With PBEsol ΔSCF on r²SCAN+rVV10 geometries, we obtain for a surface As atom (bonded to H and 3 In; 0.4 Å below the adsorbate-free surface's top heavy atom) beside the adsorbed product of the step MeOH → OMe* + H* (MeOH dissociates at a bond to H) on clean (110) surface of InAs (surface coverage 0.64 nm⁻²) (remark: its lab check passed, but had no case like this; the product may have lower forms) a core-level As 3d5/2 binding-energy shift (relative to the substrate's own line) of 0.54 eV.